Computed values

Within EAM (force field), hcp Re (P63/mmc) (+1% biaxial strain in the (11-20) plane) is found to have a min. optical phonon freq. at Γ (imag. as negative) of 123.4 cm-1.
Within PET-OMat-S (machine-learned potential), ordered Cd0.75Zn0.25S (P-43m) is found to have a min. optical phonon freq. at Γ (imag. as negative) of 56.31 cm-1.
Within PET-MAD-S 1.6 (machine-learned potential), TaSi4C5 (P3m1) is found to have a min. optical phonon freq. at Γ (imag. as negative) of 95.42 cm-1.
Within DFT (PBEsol), NbSiBi (P4/nmm) is found to have a min. optical phonon freq. at Γ (imag. as negative) of 84.51 cm-1.
Within DFT-LDA, an ultrathin sheet of ZrS2 (zirconium disulfide) is found to have a min. optical phonon freq. at Γ (imag. as negative) of 163.9 cm-1.
Within SevenNet-0 (machine-learned potential), ordered SnZr0.5Ti0.5O3 (I4mm) is found to have a min. optical phonon freq. at Γ (imag. as negative) of -56.12 cm-1.
Within MACE-MPA-0+D3(BJ) (machine-learned potential), Cd2SSe (P3m1) (+0.5% uniaxial strain along [0001]) is found to have a min. optical phonon freq. at Γ (imag. as negative) of 33.39 cm-1.
Within DFT-LDA, VZn2Al (P4/mmm) (-3% biaxial strain in the (100) plane) is found to have a min. optical phonon freq. at Γ (imag. as negative) of 181.0 cm-1.